Calculated properties

We ran vdW-DF-cx on a (11-20)-oriented wurtzite tin carbide surface (3.5 Å film, hydrogen-capped) and found that its ionization potential is 5.49 eV.